* Zn3MgTe4 (P3m1, trigonal): BLYP volume 32.7 Å³ per atom
* Mg2SSe (R-3m, rhombohedral): r2SCAN meta-GGA volume 18.9 Å³ per atom
* PuCs2Br6 (P-3m1, trigonal): DFT (PBEsol) volume 36.1 Å³ per atom
* Zr3S2Se2Te2 (P3m1, trigonal): rVV10 volume 26.8 Å³ per atom